Formula & Space group & System & Theory & Remark & Result \\
\hline
NbWS$_{2}$Te$_{2}$ & Cm & atomically thin sheet, 2 layers thick & r2SCAN+rVV10 & - & electronic density of states near the Fermi level (within about 0.2 eV) 0.579 states/eV per atom \\
(1 0 1) CsFe$_{2}$As$_{2}$ surface & I4/mmm & film 3.6 angstroms in thickness & PBEsol & - & electronic density of states near the Fermi level (within about 0.2 eV) 0.696 states/eV per atom; degree of spin polarisation around E$_{F}$ -69.95 %; maximum atom-resolved spin moment 2.063 μB \\
AuCuFe2Bi2 & P-4m2 & - & PBEsol & - & electronic density of states near the Fermi level (within about 0.2 eV) 0.955 states/eV per atom; degree of spin polarisation around E$_{F}$ -56.45 %; maximum atom-resolved spin moment 2.648 μB \\
(10-10) tungsten carbide surface & P6$_{3}$/mmc & film 12.6 angstroms in thickness & PBEsol & - & electronic density of states near the Fermi level (within about 0.2 eV) 0.323 states/eV per atom \\
(0001) Mn$_{3}$Ir surface & P6$_{3}$/mmc & film 8.0 angstroms in thickness & WC & doubtful & electronic density of states near the Fermi level (within about 0.2 eV) 1.165 states/eV per atom \\
(10-10) CdI2-type palladium ditelluride surface & - & film 10.6 angstroms in thickness & PBEsol & doubtful & electronic density of states near the Fermi level (within about 0.2 eV) 0.325 states/eV per atom \\
(11-20) TaWN$_{2}$ surface & P-6m2 & film 4.4 angstroms in thickness & r2SCAN & - & electronic density of states near the Fermi level (within about 0.2 eV) 0.732 states/eV per atom \\
Ta$_{2}$NbSi$_{6}$ & - & slab model of the (001) surface, ~13 Å thick ({0001} of the parent hexagonal lattice), outermost Ta replaced by Mo & PBEsol & - & electronic density of states near the Fermi level (within about 0.2 eV) 0.480 states/eV per atom \\
Fe$_{2}$SSe & P4mm & atomically thin sheet, 2 layers thick & LDA & doubtful & electronic density of states near the Fermi level (within about 0.2 eV) 0.632 states/eV per atom \\
NiCu & - & slab model of the (11-20) surface, approximately 7 Å thick, {110} in cubic notation & LDA & - & electronic density of states near the Fermi level (within about 0.2 eV) 1.094 states/eV per atom; degree of spin polarisation around E$_{F}$ -58.88 %; maximum atom-resolved spin moment 0.519 μB \\
HfSeTe & P3m1 & atomically thin sheet, 3 layers thick & LDA & - & electronic density of states near the Fermi level (within about 0.2 eV) 0.234 states/eV per atom \\
hcp Au & P63/mmc & (0001) surface, 9.6 Å film & PBE & doubtful & electronic density of states near the Fermi level (within about 0.2 eV) 0.301 states/eV per atom \\
TiOCl & Pmmn & sheet, 2 layers & LDA & - & electronic density of states near the Fermi level (within about 0.2 eV) 0.514 states/eV per atom \\
HfZrN2 & C2/m & (010) surface, 7.9 Å film & r2SCAN & - & electronic density of states near the Fermi level (within about 0.2 eV) 0.548 states/eV per atom \\
MnFeP$_{2}$S$_{6}$ & C2 & atomically thin sheet, 2 layers thick & LDA & - & electronic density of states near the Fermi level (within about 0.2 eV) 0.873 states/eV per atom; degree of spin polarisation around E$_{F}$ -15.09 %; maximum atom-resolved spin moment 3.767 μB \\
(1 1 0) B2 AlPt surface & - & film 6.5 angstroms in thickness & PBEsol & - & electronic density of states near the Fermi level (within about 0.2 eV) 0.418 states/eV per atom \\